Calculated properties

Compound  Space group  System  Functional  Remark  Result
gas-phase dissociative ionization e⁻ + As(iPr)3 → As(iPr)2⁺ + iPr + 2 e⁻  -  -  r2SCAN-D4//ωB97X-D3(BJ)  not checked against measurements  thermochemical threshold at 0 K 9.34 eV
amorphous In-Ga-Zn oxide (In:Ga:Zn = 5:1:6)  -  Zn atom (bonded to 4 O; to 5 O without the defect; 3.76 Å from the defect) at an O vacancy holding one H (charge -1; as H on metal; the missing O was bonded to 4 Zn; nearest metals Zn at 1.8 Å, Zn at 1.9 Å, Zn at 2.1 Å, Zn at 2.1 Å and Ga at 3.5 Å)  r²SCAN  not checked against measurements; a learned potential made the glass; it may ionize in a larger cell; metals trap two of the electrons, and in HSE06 such forms are almost never as stable as charge +1; without the cell's charged background, about 0.2 eV higher per unit of positive charge; with the core hole its sign may differ  initial-state chemical shift of the Zn 1s binding energy from its mean in the defect-free film 0.20 eV; Zn 1s BE shift (initial state only, same atom, defective minus pristine) 0.16 eV
baddeleyite (ZrO₂)  -  substitutional Pt impurity at the Zr site, charge +1, spin 1/2, about C1 symmetry, nucleus: Zr with 7 O at 2.03 to 2.38 Å, 2.38 Å from the atom with the most spin  PBEsol on HSE06 geometries  hardly checked against measurements for such a metal; the isotropic part lacks core polarization  b(⁹¹Zr) (axial hf coupling, A∥ = a + 2b) 0.20 MHz
BeO  P6₃mc  hexagonal wurtzite, shear plane (0001), shear direction [11̄00], cell otherwise free to deform  r²SCAN  not checked against measurements  shear strain (engineering) at peak stress 28 %